Calculations on Ag3Sb in P-6m2 with LDA (remark: doubtful: it includes the strain energy of another functional's geometry) yield a total energy with respect to the Pmmn structure of 128.8 meV atom⁻¹.

Calculations on Ta2O5 in I4/mmm with TPSS (remark: doubtful: it includes the strain energy of another functional's geometry) yield a total energy with respect to the Pmmn structure of 130.3 meV atom⁻¹.

Calculations on MgZnO2 in R-3m with PBEsol (remark: doubtful: it includes the strain energy of another functional's geometry) yield a total energy with respect to the Pmmn structure of 4.21 meV atom⁻¹.

With PET-OMat-S (machine-learned potential), we obtain for NiSi in Fm-3m a total energy with respect to the Pmmn structure of 488.3 meV atom⁻¹.

With PBEsol, we obtain for ordered Hf0.5Zr0.5O2 in Cmmm a total energy with respect to the Pmmn structure of 34.43 meV atom⁻¹.

Calculations on ordered HgS0.5Te0.5 in P4/mmm with PBE (remark: doubtful: it includes the strain energy of another functional's geometry) yield a total energy with respect to the Pmmn structure of 40.46 meV atom⁻¹.

With RPBE, we obtain for CoSi in P6_3/mmc (remark: doubtful: it includes the strain energy of another functional's geometry) a total energy with respect to the Pmmn structure of 489.7 meV atom⁻¹.

Calculations on Nb2O5 in I4/mmm with r2SCAN (remark: doubtful: it includes the strain energy of another functional's geometry) yield a total energy with respect to the Pmmn structure of 156.0 meV atom⁻¹.

Calculations on CuTe in P6_3/mmc with LDA (remark: doubtful: it includes the strain energy of another functional's geometry) yield a total energy with respect to the Pmmn structure of 39.11 meV atom⁻¹.